DFT results

[r2SCAN+rVV10] InSb2Se [P21/m, #11]: single-crystal elastic constant C46 = 1.9 GPa
[r²SCAN] Mg2PdZn [Cmcm, #63]: single-crystal elastic constant C11 = 113 GPa, single-crystal elastic constant C12 = 55.0 GPa, single-crystal elastic constant C13 = 37.6 GPa, single-crystal elastic constant C22 = 131 GPa, single-crystal elastic constant C23 = 58.6 GPa, single-crystal elastic constant C33 = 144 GPa
[r²SCAN] CsHSO4 (cesium hydrogen sulfate) [P21/m, #11]: single-crystal elastic constant C11 = 28.0 GPa, single-crystal elastic constant C12 = 16.8 GPa, single-crystal elastic constant C13 = 10.8 GPa, single-crystal elastic constant C22 = 29.3 GPa, single-crystal elastic constant C23 = 15.8 GPa, single-crystal elastic constant C33 = 28.9 GPa
[r²SCAN] La3Si5 [Cmcm]: single-crystal elastic constant C44 = 43.2 GPa, single-crystal elastic constant C55 = 43.4 GPa, single-crystal elastic constant C66 = 42.9 GPa
[r²SCAN] Ba2Mg3Ga2 [C2/m]: single-crystal elastic constant C44 = 21.3 GPa, single-crystal elastic constant C55 = 11.9 GPa, single-crystal elastic constant C66 = 25.9 GPa, single-crystal elastic constant C15 = -2.4 GPa, single-crystal elastic constant C25 = -1.9 GPa, single-crystal elastic constant C35 = 0.4 GPa
[r²SCAN] La2Sc2In2O [I4/mmm, #139]: single-crystal elastic constant C11 = 118 GPa, single-crystal elastic constant C12 = 55.1 GPa, single-crystal elastic constant C13 = 29.3 GPa, single-crystal elastic constant C33 = 101 GPa, single-crystal elastic constant C44 = 30.7 GPa, single-crystal elastic constant C66 = 79.6 GPa
[r²SCAN] La2Mg2In [C2/m, #12]: single-crystal elastic constant C44 = 34.8 GPa, single-crystal elastic constant C55 = 20.0 GPa, single-crystal elastic constant C66 = 21.5 GPa, single-crystal elastic constant C15 = 13.9 GPa, single-crystal elastic constant C25 = 5.5 GPa, single-crystal elastic constant C35 = 6.1 GPa
[r2SCAN+rVV10] Mg2SnBi [P4/mmm, #123]: single-crystal elastic constant C11 = 62.5 GPa, single-crystal elastic constant C12 = 58.9 GPa, single-crystal elastic constant C13 = 33.9 GPa, single-crystal elastic constant C33 = 75.1 GPa, single-crystal elastic constant C44 = 11.3 GPa, single-crystal elastic constant C66 = 8.7 GPa
[r²SCAN] Hg2ZnO3 [Cmc21, #36]: single-crystal elastic constant C11 = 133 GPa, single-crystal elastic constant C12 = 124 GPa, single-crystal elastic constant C13 = 86.0 GPa, single-crystal elastic constant C22 = 155 GPa, single-crystal elastic constant C23 = 95.7 GPa, single-crystal elastic constant C33 = 118 GPa
[r²SCAN] NiPt3B2 [C2/m, #12]: single-crystal elastic constant C44 = 64.8 GPa, single-crystal elastic constant C55 = 64.3 GPa, single-crystal elastic constant C66 = 132 GPa, single-crystal elastic constant C15 = -37.2 GPa, single-crystal elastic constant C25 = -34.7 GPa, single-crystal elastic constant C35 = 57.4 GPa
[r2SCAN+rVV10] Cs2CoS2 [Ibam, #72]: single-crystal elastic constant C44 = 0.9 GPa, single-crystal elastic constant C55 = 16.4 GPa, single-crystal elastic constant C66 = 2.4 GPa
[r2SCAN+rVV10] C10H8N2O4S [P-1, #2]: single-crystal elastic constant C44 = 16.0 GPa, single-crystal elastic constant C55 = 8.1 GPa, single-crystal elastic constant C66 = 5.5 GPa, single-crystal elastic constant C14 = 1.8 GPa, single-crystal elastic constant C15 = 2.1 GPa, single-crystal elastic constant C16 = -0.4 GPa
[r²SCAN] BaSr3Zn2 [P4mm, #99]: single-crystal elastic constant C11 = 39.5 GPa, single-crystal elastic constant C12 = 8.4 GPa, single-crystal elastic constant C13 = 9.2 GPa, single-crystal elastic constant C33 = 32.1 GPa, single-crystal elastic constant C44 = 10.0 GPa, single-crystal elastic constant C66 = 13.3 GPa
[r²SCAN] ScRuZn4 [F-43m, #216]: single-crystal elastic constant C11 = 243 GPa, single-crystal elastic constant C12 = 83.9 GPa, single-crystal elastic constant C44 = 81.2 GPa
[r²SCAN] Ca2ZnO3 [Cmc21, #36]: single-crystal elastic constant C11 = 147 GPa, single-crystal elastic constant C12 = 116 GPa, single-crystal elastic constant C13 = 63.0 GPa, single-crystal elastic constant C22 = 151 GPa, single-crystal elastic constant C23 = 68.7 GPa, single-crystal elastic constant C33 = 135 GPa
[r2SCAN+rVV10] AsP [P2/m, #10]: single-crystal elastic constant C11 = 37.6 GPa, single-crystal elastic constant C12 = 38.6 GPa, single-crystal elastic constant C13 = -2.2 GPa, single-crystal elastic constant C22 = 161 GPa, single-crystal elastic constant C23 = 3.0 GPa, single-crystal elastic constant C33 = 50.9 GPa
[r2SCAN+U] Cs2Fe(SO4)2·6H2O [P21/c]: single-crystal elastic constant C11 = 38.1 GPa, single-crystal elastic constant C12 = 20.5 GPa, single-crystal elastic constant C13 = 21.8 GPa, single-crystal elastic constant C22 = 44.1 GPa, single-crystal elastic constant C23 = 16.8 GPa, single-crystal elastic constant C33 = 38.2 GPa
[r²SCAN] Pt2AgGe4 [C2/m, #12]: single-crystal elastic constant C44 = 11.6 GPa, single-crystal elastic constant C55 = 12.8 GPa, single-crystal elastic constant C66 = 18.0 GPa, single-crystal elastic constant C15 = 6.4 GPa, single-crystal elastic constant C25 = -4.2 GPa, single-crystal elastic constant C35 = -0.3 GPa
[r²SCAN] β-Rh2As: single-crystal elastic constant C44 = 33.3 GPa, single-crystal elastic constant C55 = 21.0 GPa, single-crystal elastic constant C66 = 94.6 GPa
[r²SCAN] Ca2Co2Rh2IrB4 [Fmmm]: single-crystal elastic constant C44 = 78.1 GPa, single-crystal elastic constant C55 = 98.4 GPa, single-crystal elastic constant C66 = 65.7 GPa
[r2SCAN+U] Ni2Si(P2O7)2 [C2/c, #15]: single-crystal elastic constant C11 = 171 GPa, single-crystal elastic constant C12 = 49.0 GPa, single-crystal elastic constant C13 = 55.7 GPa, single-crystal elastic constant C22 = 119 GPa, single-crystal elastic constant C23 = 39.4 GPa, single-crystal elastic constant C33 = 156 GPa
[r²SCAN] Ca2Cu3Ga [P63/mmc]: single-crystal elastic constant C11 = 120 GPa, single-crystal elastic constant C12 = 43.7 GPa, single-crystal elastic constant C13 = 43.7 GPa, single-crystal elastic constant C33 = 128 GPa, single-crystal elastic constant C44 = 32.2 GPa
[r2SCAN+rVV10] Au2InTe3 [Cc, #9]: single-crystal elastic constant C11 = 78.0 GPa, single-crystal elastic constant C12 = 46.5 GPa, single-crystal elastic constant C13 = 44.9 GPa, single-crystal elastic constant C22 = 76.8 GPa, single-crystal elastic constant C23 = 46.0 GPa, single-crystal elastic constant C33 = 78.9 GPa
[r2SCAN+rVV10] C10H9N3OS [P-1, #2]: single-crystal elastic constant C44 = 4.2 GPa, single-crystal elastic constant C55 = 7.8 GPa, single-crystal elastic constant C66 = 4.7 GPa, single-crystal elastic constant C14 = -0.3 GPa, single-crystal elastic constant C15 = -2.1 GPa, single-crystal elastic constant C16 = 4.0 GPa
[r²SCAN] MnSc2Se2S2 [Cm]: single-crystal elastic constant C44 = 41.5 GPa, single-crystal elastic constant C55 = 40.4 GPa, single-crystal elastic constant C66 = 22.5 GPa, single-crystal elastic constant C15 = 0.1 GPa, single-crystal elastic constant C25 = 1.2 GPa, single-crystal elastic constant C35 = -0.9 GPa
[r²SCAN] Sr3In9Ga2 [Immm, #71]: single-crystal elastic constant C11 = 63.5 GPa, single-crystal elastic constant C12 = 38.1 GPa, single-crystal elastic constant C13 = 30.8 GPa, single-crystal elastic constant C22 = 62.4 GPa, single-crystal elastic constant C23 = 26.3 GPa, single-crystal elastic constant C33 = 60.5 GPa
[r2SCAN+U] Ba2CuMgMn2F14 [P-1, #2]: single-crystal elastic constant C45 = -0.3 GPa, single-crystal elastic constant C46 = -2.2 GPa, single-crystal elastic constant C56 = -2.2 GPa
[r²SCAN] GaAlF6 [R-3, #148]: single-crystal elastic constant C11 = 105 GPa, single-crystal elastic constant C12 = -31.1 GPa, single-crystal elastic constant C13 = 37.8 GPa, single-crystal elastic constant C33 = 167 GPa, single-crystal elastic constant C44 = 81.1 GPa, single-crystal elastic constant C14 = -33.2 GPa
[r²SCAN] Sr3Pt8In [R3m]: single-crystal elastic constant C11 = 209 GPa, single-crystal elastic constant C12 = 104 GPa, single-crystal elastic constant C13 = 96.5 GPa, single-crystal elastic constant C33 = 233 GPa, single-crystal elastic constant C44 = 47.6 GPa, single-crystal elastic constant C14 = -5.8 GPa
[r2SCAN+rVV10] CrSbS3 (chromium antimony trisulfide) [P21/m, #11]: single-crystal elastic constant C11 = 99.9 GPa, single-crystal elastic constant C12 = 31.6 GPa, single-crystal elastic constant C13 = 17.5 GPa, single-crystal elastic constant C22 = 121 GPa, single-crystal elastic constant C23 = 18.0 GPa, single-crystal elastic constant C33 = 40.5 GPa
[r²SCAN] LaSiP [Cmcm, #63]: single-crystal elastic constant C11 = 132 GPa, single-crystal elastic constant C12 = 26.7 GPa, single-crystal elastic constant C13 = 49.0 GPa, single-crystal elastic constant C22 = 166 GPa, single-crystal elastic constant C23 = 34.1 GPa, single-crystal elastic constant C33 = 138 GPa
[r2SCAN+rVV10] K6CdTe4 [P63mc, #186]: single-crystal elastic constant C11 = 33.1 GPa, single-crystal elastic constant C12 = 15.4 GPa, single-crystal elastic constant C13 = 12.6 GPa, single-crystal elastic constant C33 = 13.6 GPa, single-crystal elastic constant C44 = 8.4 GPa